Simulation summary

LaYAl$_{2}$O$_{6}$ [#155] ((0001) in-plane biaxial strain of -1.5%) was studied in GGA-PBE, where its relative change in the (0001) interplanar spacing equals 0.740 %.

Within GGA-PBEsol, quartz (silica) [#152] ((0001) in-plane biaxial strain of -2.4%) is found to have a relative change in the (0001) interplanar spacing of 0.467 %.

Within GGA-PBEsol, α-quartz beryllium fluoride [#152] ((0001) in-plane biaxial strain of +0.75%) is found to have a relative change in the (0001) interplanar spacing of -0.116 %.

MnZrO$_{3}$ [#161] ((0001) in-plane biaxial strain of -2%) was studied in GGA-PBE, where its relative change in the (0001) interplanar spacing equals 2.087 %.

Within GGA-PBE, InGaAs$_{2}$ [#166] ((0001) in-plane biaxial strain of +1.6%) is found to have a relative change in the (0001) interplanar spacing of -1.953 %.

Cd$_{2}$HgZnS$_{4}$ [#156] ((0001) in-plane biaxial strain of +1.6%) was studied in r²SCAN, where its relative change in the (0001) interplanar spacing equals -1.340 %.

NiFe [R-3m] (+1% biaxial strain in the (0001) plane) was studied in GGA-PBEsol, where its relative change in the (0001) interplanar spacing equals -0.505 %.

Within rev-vdW-DF2, GeGa$_{2}$Te$_{4}$ [#166] ((0001) in-plane biaxial strain of +2.4%) is found to have a relative change in the (0001) interplanar spacing of -4.291 %.

Within GGA-PBE, PbCd$_{5}$Se$_{6}$ [#156] ((0001) in-plane biaxial strain of +2.4%) is found to have a relative change in the (0001) interplanar spacing of -2.117 %.

Within rev-vdW-DF2, In$_{2}$Al$_{4}$N$_{5}$Sb [#156] ((0001) in-plane biaxial strain of +2%) is found to have a relative change in the (0001) interplanar spacing of -0.786 %.

HfMoS$_{4}$ [#187] ((0001) in-plane biaxial strain of -1%) was studied in PBE+D3(BJ), where its relative change in the (0001) interplanar spacing equals 0.285 %.

Within PBE+D3(BJ), TaMoS$_{4}$ [#187] ((0001) in-plane biaxial strain of -0.5%) is found to have a relative change in the (0001) interplanar spacing of 0.123 %.